formula, symmetry, case, functional, remark, result
Sr3NbSn2O9, P-3m1, -, AM05, -, density of states within about 0.4 eV of the Fermi level 0.245 states/eV per atom
LiCa₂AsO, P4/mmm, -, MACE-MPA-0 (machine-learned potential), without LO-TO splitting, highest zone-center phonon frequency 445 cm⁻¹
ScPtF6, P-1, -, r2SCAN meta-GGA, -, density of states within about 0.2 eV of the Fermi level 0.532 states/eV per atom
AgMn2InTe4, I-42m, -0.75% biaxial strain in the (001) plane, MACE-MPA-0+D3(BJ) (machine-learned potential), without LO-TO splitting, highest zone-center phonon frequency 184 cm⁻¹
Li2RaSiSe4, I-42m, -, GGA-PBEsol, -, mean electron effective mass 0.40 electron masses
calcium iridium arsenide (CaIr₂As₂), I4/mmm, -, PET-MAD-S 1.6 (machine-learned potential), without LO-TO splitting, highest zone-center phonon frequency 259 cm⁻¹
zinc silicon arsenide, R3m, external pressure of 4.5 GPa, PET-OMat-S (machine-learned potential), -, lowest optical phonon at the zone centre (negative if imaginary) 49.47 cm⁻¹
HgTlInSnBr4, Cm, -, GGA-PBEsol, without LO-TO splitting, highest zone-center phonon frequency 128 cm⁻¹
calcium lead fluoride (Ca₃PbF₈), Pm3̄m, under biaxial strain of -0.8% in the (001) plane, GGA-PBEsol, -, calculated band gap 4.91 eV
zinc iodide, P3̄m1, -, DFT-LDA, -, lowest optical phonon at the zone centre (negative if imaginary) 57.90 cm⁻¹
Sr4SbTe2Cl, I4/mmm, +1.2% biaxial strain in the (100) plane, r2SCAN meta-GGA, -, lowest optical phonon at the zone centre (negative if imaginary) 17.63 cm⁻¹; mean electronic relative permittivity 5.422; long-wavelength refractive index (mean over directions) 2.329
SbS₂, C2/m, under biaxial strain of -0.5% in the (001) plane, rVV10, -, calculated band gap 0.69 eV
MnMoCo2, P4/mmm, -, SOGGA, -, net magnetic moment 0.27 μB per atom
indium gallium arsenide (InGa₆As₇), R3m, -, r2SCAN meta-GGA, -, hole mass (harmonic mean over directions) 0.149 m_e
GaAlPBi, P4̄m2, -, GGA-PBEsol, -, shear modulus (Hill average) 29.47 GPa; Young's modulus (Hill average) 75.61 GPa; elastic constant C11 101.6 GPa; elastic constant C12 27.90 GPa; elastic constant C13 43.39 GPa; elastic constant C33 89.50 GPa
Ta₃Co₂Cu intermetallic, P3̄m1, -, r2SCAN meta-GGA, -, calculated band gap 0.00 eV